## wurtzite aluminum phosphide, uniaxial strain ∥ [1-100]: +1%
GW (G0W0 from PBE) results
computed Eg^dir: 3.228 eV
experiment: unstrained AlP (F-43m): smallest direct gap = 3.6 eV (298 K, at zone centre)

## β-brass (ZnCu) [Pm-3m, no. 221]
MACE-MPA-0 (machine-learned potential) results
polycrystalline shear modulus in the Voigt-Reuss-Hill approximation: 33.89 GPa
polycrystalline Young's modulus (Hill): 92.35 GPa
elastic stiffness coefficient c11: 120.8 GPa
elastic stiffness coefficient c12: 107.4 GPa
elastic stiffness coefficient c44: 83.73 GPa
VRH Poisson's ratio: 0.362
experiment: shear modulus = 36.9 GPa (298 K, Hill average of single-crystal elastic constants, ultrasonic), C11 = 129.1 GPa (single crystal), C12 = 109.7 GPa (single crystal), C44 = 82 GPa (B2, single crystal, 298 K), Poisson's ratio = 0.356 (298 K, adiabatic, Hill average of single-crystal elastic constants, ultrasonic); ZnCu (bcc): Young's modulus = 98.067 GPa (polycrystal)

## SnSSe [P2/m]
PBE+D3(BJ) results
remark: doubtful: the pseudopotential, basis or grid may have caused an error
min. optical phonon freq. at Γ (imag. as negative): 61.67 1/cm

## ordered Cd0.5Hg0.5Se [R3m, no. 160], biaxial ε∥ = -3%, (0001) plane
DFT-r2SCAN results
strain perpendicular to the (0001) plane: 2.815 %